Computed values

With r²SCAN, we obtain for Be8Mn3Ni14Si3 in P4/mmm, tetragonal (remark: the magnetic order is undecided) a maximum magnetic moment on an individual atom of 3.51 Bohr magnetons, a saturation magnetization of 0.63 T, an abs((N_↑ − N_↓)/(N_↑ + N_↓)) at E_F of 11 % and a min(E_non-FM) − E_FM of 0.0 meV per magnetic atom.

With r²SCAN, we obtain for Ag2CrSi in P4/nmm, tetragonal (remark: the magnetic order is undecided) a maximum magnetic moment on an individual atom of 3.29 Bohr magnetons, a saturation magnetization of 0.09 T and an abs((N_↑ − N_↓)/(N_↑ + N_↓)) at E_F of 12 %.

With r²SCAN+rVV10, we obtain for Al2Ge2SeTe in R3m, rhombohedral a mean atomic volume of 26 Å^3/atom.

With r²SCAN, we obtain for Co2Fe2GeSnTi2 in P-4m2, tetragonal a net magnetization of 0.0 μ_B/atom.

With r²SCAN+rVV10, we obtain for PtTe5TiY in P1, triclinic (remark: the magnetic order is undecided) a net magnetization of 0.0 μ_B/atom.

Calculations on K3SnTe3(110) surface in C2/m, monoclinic with r²SCAN yield an E_surf of 0.2 J m-2.

Calculations on CuRh5Y6 in Cmmm, orthorhombic with r²SCAN yield a net magnetization of 0.0 μ_B/atom.

With r²SCAN, we obtain for CrN4Si2 in Fd-3m, cubic a maximum magnetic moment on an individual atom of 1.62 Bohr magnetons, a saturation magnetization of 0.00 T and a min(E_non-FM) − E_FM of -12 meV per magnetic atom.